Simulation summary

Sn2CdHgSe4 (Pm) was studied in LDA (remark: doubtful: it includes the strain energy of another functional's geometry), where its enthalpy of mixing ΔH_mix from the R3m end members SnHgSe2 and SnCdSe2 equals -0.284 meV per atom.